DFT results

GGA-PBEsol gives Pb2Sn4CdHgTe8 (Fmmm) a formation enthalpy of -0.27 eV/atom.
r²SCAN gives Hf2S (dihafnium sulfide) (P63/mmc) a formation enthalpy of -1.18 eV/atom.
PET-OMat-S (machine-learned potential) predicts that Co3Ni8 (C2/m) has a formation enthalpy of 0.00 eV/atom.
WC predicts that BaVAsO6 (P312) (remark: doubtful: it includes the strain energy of another functional's geometry) has a formation enthalpy of -2.13 eV/atom.
r²SCAN gives Nb3WMo8 (Immm) a formation enthalpy of -0.09 eV/atom.
r²SCAN+SOC gives Rh5Sn (Cmmm) (remark: doubtful: it includes the strain energy of another functional's geometry) a formation enthalpy of -0.16 eV/atom.
r²SCAN+rVV10 gives V4NiGa (Cmmm) a formation enthalpy of -0.25 eV/atom.
r²SCAN+SOC predicts that PtAuGa2 (Pmc21) (remark: doubtful: it includes the strain energy of another functional's geometry) has a formation enthalpy of -0.48 eV/atom.
r²SCAN+rVV10 gives B-type yttria (remark: doubtful: it includes the strain energy of another functional's geometry) a formation enthalpy of -3.96 eV/atom. In experiments on Y2O3 (C), the formation enthalpy is -1905.3 kJ/mol (298 K).
r²SCAN gives CaMg2InO (P4/mmm) a formation enthalpy of -1.22 eV/atom.
HSE gives In5As2Sb3 (Cm) (remark: doubtful: it includes the strain energy of another functional's geometry) a formation enthalpy of -0.27 eV/atom.
r²SCAN+rVV10 gives Pt2AgB (R3m) (remark: doubtful: it includes the strain energy of another functional's geometry) a formation enthalpy of -0.10 eV/atom.
r²SCAN predicts that Sn2Ag3AuIn2Bi2 (P3m1) has a formation enthalpy of 0.12 eV/atom.
r²SCAN gives Nb2CrMo3 (R-3m) a formation enthalpy of 0.12 eV/atom.
HSE gives Ag3SnSb (P21/m) a formation enthalpy of 0.07 eV/atom.
HSE predicts that USn3 (Pm-3m) (remark: not the ground state; doubtful: it includes the strain energy of another functional's geometry) has a formation enthalpy of -0.35 eV/atom. Experiment gives USn3 (Pm-3m) a formation enthalpy of -96.6 kJ/mol (298 K).
DFT-LDA predicts that ScBiSb2S6 (Cm) (remark: doubtful: it includes the strain energy of another functional's geometry) has a formation enthalpy of -0.71 eV/atom.
r²SCAN+rVV10 gives Mo2SeTe3 (Cm) a formation enthalpy of -0.40 eV/atom.
PET-OMat-S (machine-learned potential) predicts that Ti4CuAg5 (Amm2) has a formation enthalpy of 0.08 eV/atom.
PET-MAD-S 1.6 (machine-learned potential) predicts that MgHgZn4Te6 (Cm) has a formation enthalpy of -0.60 eV/atom.
r²SCAN predicts that ZrCu2Si2 (I4/mmm) has a formation enthalpy of -0.50 eV/atom.
GGA-PBEsol predicts that HfZr2Ni4Ge2Si2 (Immm) has a formation enthalpy of -0.88 eV/atom.
r²SCAN predicts that BaSr3Cu2As2O2 (Pm) has a formation enthalpy of -1.61 eV/atom.
LAK gives CaPb4S5 (Immm) (remark: doubtful: it includes the strain energy of another functional's geometry) a formation enthalpy of -1.10 eV/atom.
rVV10 predicts that an ultrathin sheet of MnCoO4 (C2/m) (1-layer) has a formation enthalpy of -1.33 eV/atom.
GGA-PBEsol gives Pd2P (Fm-3m) a formation enthalpy of -0.47 eV/atom.
MACE-MPA-0 (machine-learned potential) gives CaZnS2 (Pmmn) a formation enthalpy of -1.28 eV/atom.
vdW-DF2 predicts that AgH3NBr (P21/m) (remark: doubtful: it includes the strain energy of another functional's geometry) has a formation enthalpy of -0.40 eV/atom.
PET-OMAD-S (machine-learned potential) gives Sc2Ag2C (R-3m) a formation enthalpy of -0.31 eV/atom.
r²SCAN+D3(BJ) predicts that AlInSi2S6 (P312) has a formation enthalpy of -0.88 eV/atom.
r²SCAN+D3(BJ) gives an ultrathin sheet of Bi2O2BrI (P4mm) (1-layer) a formation enthalpy of -1.23 eV/atom.
PET-OMat-S (machine-learned potential) predicts that La2Rh3NiAs4 (P-4m2) has a formation enthalpy of -0.91 eV/atom.